DFT results

Calculations on ordered Sn0.125Ge0.125Si0.75 in Pmm2 (at 2 GPa) with HSE yield a calculated smallest direct gap of 0.816 eV.
With HSEsol, we obtain for Ga4AlSb3As2 in Imm2 a calculated smallest direct gap of 0.928 eV.